compound; symmetry; system; theory; bulk modulus [GPa]
Si2GeSn; Pmm2; +0.75% biaxial strain in the (001) plane; DFT (PBEsol); 68